DFT results

Q: What does vdW-DF-cx give for infinite-layer CaCuO2?
A: The density of states within about 0.4 eV of the Fermi energy is 0.193 states/eV per atom.

Task: estimate the r2SCAN+rVV10 result for Mn substituting for Zr in trigonal Hf3Zr3IrSb2 in P31m (1 in every 9 substituted).
Answer: density of states within about 0.4 eV of the Fermi energy 0.693 states/eV per atom, near-E_F spin polarization 5.41 %, net μ_spin per cell 3.453 μB and maximum atom-resolved spin moment 4.244 μB

Q: What does HSE12s+SOC give for the (110) surface of SrCa2Au in P4mm (10.6 Å film) (remark: doubtful: it includes the strain energy of another functional's geometry)?
A: The surface energy γ is 0.47 J m⁻².

Task: estimate the HSE06 hybrid DFT result for monoclinic Mg2CdZnTe4 in Cm.
Answer: calculated largest spacing between adjacent energy levels near the Fermi level 2.355 eV and calculated gap between the highest occupied and lowest unoccupied levels 2.355 eV